r²SCAN gives an extra Ti atom in amorphous Si4O5N2 (charge +2, mean over cells' lowest sites) (remark: this method missed its lab check; a learned potential made the glass; charge or spin leaves the guest in some cells) a nearest-neighbour distance from Ti of 1.98 angstrom.